When a V$_{P}^{0}$ center in LiNi$_2$P$_2$ (space group I4/mmm) (supercell of 25 atoms) is calculated with r2SCAN+rVV10, the density of states within about 0.4 eV of the Fermi level is 0.512 states/eV per atom.
When Sb substituting for Sn in SrMg6Sn2 (space group P4/mmm) (1 in 8) is calculated with DFT-PBEsol (remark: doubtful), the density of states within about 0.4 eV of the Fermi level is 0.386 states/eV per atom.
When PdNi$_2$ (space group Immm) is calculated with DFT-r2SCAN, the density of states within about 0.4 eV of the Fermi level is 1.174 states/eV per atom, the spin polarisation near the Fermi level is -76.53 % and the largest spin moment on one atom is 0.853 μB.
We ran DFT-PBEsol on Ga substituting for In in ZrPdIn2 (space group P4/mmm) (1 in 16) and found that its density of states within about 0.4 eV of the Fermi level is 0.447 states/eV per atom.
When NiAuSn$_8$Sb$_{10}$ (space group Cmmm) is calculated with DFT-HSE06, the density of states within about 0.4 eV of the Fermi level is 0.453 states/eV per atom.
When a W$_{Mo}$ center in MoReSn$_2$S$_8$ (space group P$\bar{6}$m2) (substituted fraction x = 1/4) is calculated with DFT (LDA) (remark: doubtful: the cells may differ in a second way, such as a distortion that only some of them made, so their differences needn't come from the stated change), the density of states within about 0.4 eV of the Fermi level is 0.218 states/eV per atom.
When a Nb$_{Mo}^{0}$ center (next to 6 Nb and 2 Ti) in TiNb$_5$Mo$_6$ (space group Immm) (supercell of 24 atoms) is calculated with DFT-r2SCAN, the density of states within about 0.4 eV of the Fermi level is 0.892 states/eV per atom.
We ran v2-sregTM on a Pd$_{Ni}$ center in CoNi$_2$Au$_3$Sn$_6$ (space group C2/m) (Pd doping level: 25%) and found that its density of states within about 0.4 eV of the Fermi level is 0.487 states/eV per atom.
We ran r2SCAN+rVV10 on In substituting for Ru in RuIrCo (space group I4mm) (1 in 9) and found that its density of states within about 0.4 eV of the Fermi level is 1.062 states/eV per atom, its spin polarisation near the Fermi level is -14.51 % and its largest spin moment on one atom is 1.854 μB.
When a V$_{B}^{0}$ center (4-fold site) in IrB$_3$ (space group P6$_3$/mmc) (supercell of 32 atoms) is calculated with DFT (LDA), the density of states within about 0.4 eV of the Fermi level is 0.447 states/eV per atom.
When Pt4Se6TeS (space group Cm) is calculated with MS-PBEl, the density of states within about 0.4 eV of the Fermi level is 0.274 states/eV per atom.
We ran DFT-HSE06 on a neutral Al-on-Ca antisite (next to 12 Al, 1 Ca and 3 Y) in Ca3YAl8 (space group P3m1) (36-atom cell) and found that its density of states within about 0.4 eV of the Fermi level is 0.446 states/eV per atom.
When a neutral Pt vacancy (next to 1 Nb and 11 Pt) in NbPt7 (space group C2/m) (32-atom cell) is calculated with BEEF-vdW, the density of states within about 0.4 eV of the Fermi level is 0.869 states/eV per atom.
When a v$_{Ta}^{0}$ center (15-fold site) in Ta$_4$V$_3$ (space group P6/mmm) (supercell of 28 atoms) is calculated with HSEsol, the density of states within about 0.4 eV of the Fermi level is 0.737 states/eV per atom.
When AgZnBi (space group C2/m) is calculated with MS-PBEl, the density of states within about 0.4 eV of the Fermi level is 0.247 states/eV per atom.
We ran WC on a Si$_{Fe}^{0}$ center (site 1 of 4) in Fe$_{15}$Si (space group Pm$\bar{3}$m) (supercell of 32 atoms) and found that its density of states within about 0.4 eV of the Fermi level is 0.976 states/eV per atom, its spin polarisation near the Fermi level is 2.33 %, its net spin moment of the cell is 60.87 μB and its largest spin moment on one atom is 2.313 μB.